Computed values

PBEsol ΔSCF on r2SCAN+rVV10 geometries gives a surface Ru atom (bonded to 9 Ru, and to Cl of the adsorbate; 1.2 Å below the adsorbate-free surface's top heavy atom; one of 3 alike) beside reacted SiCl4 (split into Cl2Si (on O and Ru) and 2 × Cl (on Ru)) on (0001) face of ruthenium with 25% of its hcp hollows filled by oxygen in a 2×2 superstructure (at a coverage of 0.99/nm²) (remark: its lab check passed, but had no case like this; other products may be lower) a Ru 3d5/2 binding energy (referenced to the Fermi level, calibrated to one measured line) of 279.73 eV and a ruthenium 3d5/2 core-electron binding energy shift (ΔCEBE) from the same level in the substrate of -0.26 eV.